Calculated properties

gaseous ZrBr2, name: zirconium dibromide by ωB97X-D3(BJ) → centre-to-ligand Zr–Br distance 2.495 Å, Br–Zr–Br valence angle 148 degrees